Calculated properties

[one-shot HSE06 on r2SCAN+rVV10 orbitals and geometries] a free-standing (-111) film of 6 cation layers cut from monoclinic (P21/c) HfO2, bare, doped with 1 Mg for Hf and 1 O vacancy per 44 Å² cell, dopants in the middle layers (remark: not checked against measurements): solution energy (taking up rock-salt MgO and giving off monoclinic HfO2) = 1.939 eV per Mg